Calculated properties

H-passivated InP(001) with a 2×2 reconstruction, neutral S atom on P's site, one H on each dimer, 1.39 nm² cell; RPBE//r2SCAN+rVV10 (remark: r2SCAN+rVV10 missed its lab check); segregation energy from the ninth atomic layer to the third atomic layer (negative if favourable) -0.30 eV; segregation energy from the ninth atomic layer to the fifth atomic layer (negative if favourable) -0.12 eV; segregation energy from the ninth atomic layer to the seventh atomic layer (negative if favourable) -0.06 eV